[r2SCAN] AuRu2O3F6 (Cm): N_V (300 K) = 1e+20 cm^-3, energy separation to the next valence band of the same spin = 0.30 eV, splitting between the highest spin-up and highest spin-down valence states = 0.11 eV
[r2SCAN+U] barium chromium oxide Ba₂CrO₄ (P2₁/c): N_V (300 K) = 3.6e+20 cm^-3, energy separation to the next valence band of the same spin = 0.01 eV, splitting between the highest spin-up and highest spin-down valence states = 0.07 eV
[r2SCAN+U+rVV10] CsCoCrCl6 (C2): N_V (300 K) = 6.2e+20 cm^-3, energy separation to the next valence band of the same spin = 0.02 eV, splitting between the highest spin-up and highest spin-down valence states = 0.01 eV
[r2SCAN+rVV10] potassium zinc chromium telluride KZnCrTe₃ (P2₁/m): N_V (300 K) = 2e+19 cm^-3, energy separation to the next valence band of the same spin = 0.03 eV, splitting between the highest spin-up and highest spin-down valence states = 0.14 eV
[r2SCAN+rVV10] sodium plutonium chloride Na₃Pu₂Cl₈ (C2/m): N_V (300 K) = 5.3e+20 cm^-3, energy separation to the next valence band of the same spin = 0.31 eV
[r2SCAN+U+rVV10] rubidium tin vanadium chloride RbSnVCl₆ (P312): N_V (300 K) = 1.2e+20 cm^-3, energy separation to the next valence band of the same spin = 0.72 eV, splitting between the highest spin-up and highest spin-down valence states = 0.48 eV
[r2SCAN+rVV10] alpha-(O₂)AuF₆: N_V (300 K) = 2.9e+20 cm^-3, energy separation to the next valence band of the same spin = 0.14 eV, splitting between the highest spin-up and highest spin-down valence states = 0.03 eV
[r2SCAN] RaCe2MnS5 (I4/mcm): N_V (300 K) = 7e+20 cm^-3, energy separation to the next valence band of the same spin = 0.00 eV, splitting between the highest spin-up and highest spin-down valence states = 0.85 eV
[r2SCAN] copper(II) metaarsenite (P4₂/mbc): N_V (300 K) = 6.1e+20 cm^-3, energy separation to the next valence band of the same spin = 0.00 eV, splitting between the highest spin-up and highest spin-down valence states = 0.05 eV
[r2SCAN+U] Ba₂CaV₂Si₄O₁₄ (P1): N_V (300 K) = 1.5e+21 cm^-3, energy separation to the next valence band of the same spin = 0.32 eV, splitting between the highest spin-up and highest spin-down valence states = 0.00 eV
[r2SCAN] TlCuIF2 (P21/m): N_V (300 K) = 3.8e+19 cm^-3, energy separation to the next valence band of the same spin = 0.07 eV, splitting between the highest spin-up and highest spin-down valence states = 0.12 eV
[r2SCAN+rVV10] Cs3Ce2US6 (C2/m): N_V (300 K) = 1.6e+21 cm^-3, energy separation to the next valence band of the same spin = 0.00 eV, splitting between the highest spin-up and highest spin-down valence states = 2.60 eV
[r2SCAN] CrP₂O₈ (C2/c): N_V (300 K) = 2.1e+20 cm^-3, energy separation to the next valence band of the same spin = 0.00 eV, splitting between the highest spin-up and highest spin-down valence states = 0.73 eV
[r2SCAN+rVV10] Cs₂TaI₂Cl₄ (I4/mmm): N_V (300 K) = 2e+19 cm^-3, energy separation to the next valence band of the same spin = 2.53 eV, splitting between the highest spin-up and highest spin-down valence states = 2.10 eV
[r2SCAN] cupric selenate (C222₁): N_V (300 K) = 1.4e+20 cm^-3, energy separation to the next valence band of the same spin = 0.12 eV, splitting between the highest spin-up and highest spin-down valence states = 0.19 eV
[r2SCAN+U] Ce2I3Cl3 (P-6): N_V (300 K) = 4.2e+20 cm^-3, energy separation to the next valence band of the same spin = 0.01 eV, splitting between the highest spin-up and highest spin-down valence states = 0.37 eV
[r2SCAN] radium silver fluoride Ra₂AgF₆ (Cmce): N_V (300 K) = 3.5e+20 cm^-3, energy separation to the next valence band of the same spin = 0.00 eV, splitting between the highest spin-up and highest spin-down valence states = 0.28 eV
[r2SCAN+U+rVV10] rubidium lithium chromium chloride RbLiCrCl₆ (C2): N_V (300 K) = 2.6e+20 cm^-3, energy separation to the next valence band of the same spin = 0.03 eV, splitting between the highest spin-up and highest spin-down valence states = 0.13 eV
[r2SCAN+U+rVV10] cesium yttrium cobalt chloride CsYCoCl₆ (C2): N_V (300 K) = 4.2e+20 cm^-3, energy separation to the next valence band of the same spin = 0.00 eV, splitting between the highest spin-up and highest spin-down valence states = 0.07 eV
[r2SCAN+rVV10] potassium actinium neptunium selenide K₃AcNp₂Se₆ (C2/m): N_V (300 K) = 2.8e+19 cm^-3, energy separation to the next valence band of the same spin = 0.05 eV, splitting between the highest spin-up and highest spin-down valence states = 1.64 eV
[r2SCAN+U+rVV10] thallium strontium iron chloride TlSrFeCl₅ (C2/c): N_V (300 K) = 1.3e+20 cm^-3, energy separation to the next valence band of the same spin = 0.00 eV, splitting between the highest spin-up and highest spin-down valence states = 0.86 eV
[r2SCAN] bismuth scandium neptunium oxide BiScNpO₆ (P3̄1c): N_V (300 K) = 5.2e+20 cm^-3, energy separation to the next valence band of the same spin = 0.00 eV, splitting between the highest spin-up and highest spin-down valence states = 0.09 eV
[r2SCAN+U] V3OF7 (C2221): N_V (300 K) = 7.3e+20 cm^-3, energy separation to the next valence band of the same spin = 0.00 eV
[r2SCAN] yttrium chromium neptunium oxide YCrNpO₆ (P3̄1c): N_V (300 K) = 1.3e+20 cm^-3, energy separation to the next valence band of the same spin = 0.00 eV, splitting between the highest spin-up and highest spin-down valence states = 1.27 eV
[r2SCAN] barium chromium plutonium nitride BaCrPuN₄ (P1̄): N_V (300 K) = 1.4e+20 cm^-3, energy separation to the next valence band of the same spin = 0.02 eV, splitting between the highest spin-up and highest spin-down valence states = 0.51 eV
[r2SCAN] potassium protactinium neptunium nitride K₄Pa₃NpN₈ (R3̄m): N_V (300 K) = 1.4e+20 cm^-3, energy separation to the next valence band of the same spin = 0.23 eV, splitting between the highest spin-up and highest spin-down valence states = 0.80 eV
[r2SCAN+U] lithium manganese hafnium oxide Li₄MnHfO₆ (C2): N_V (300 K) = 2.6e+20 cm^-3, energy separation to the next valence band of the same spin = 0.02 eV, splitting between the highest spin-up and highest spin-down valence states = 0.08 eV
[r2SCAN+U+rVV10] CoC₈O₄F₄·4H₂O (P1̄): N_V (300 K) = 9.1e+20 cm^-3, energy separation to the next valence band of the same spin = 0.05 eV, splitting between the highest spin-up and highest spin-down valence states = 0.14 eV
[r2SCAN+U] LiV4OF11 (P1): N_V (300 K) = 5.2e+20 cm^-3, energy separation to the next valence band of the same spin = 0.04 eV
[r2SCAN+U] V₃P₆O₂₀ (C222₁): N_V (300 K) = 6.2e+20 cm^-3, energy separation to the next valence band of the same spin = 0.00 eV, splitting between the highest spin-up and highest spin-down valence states = 1.96 eV
[r2SCAN+rVV10] cesium gallium uranium sulfide Cs₃GaU₃S₈ (R3̄m): N_V (300 K) = 1.6e+20 cm^-3, energy separation to the next valence band of the same spin = 1.67 eV, splitting between the highest spin-up and highest spin-down valence states = 0.14 eV
[r2SCAN+U] ZnV3O8 (Iba2): N_V (300 K) = 5.7e+20 cm^-3, energy separation to the next valence band of the same spin = 0.01 eV, splitting between the highest spin-up and highest spin-down valence states = 1.36 eV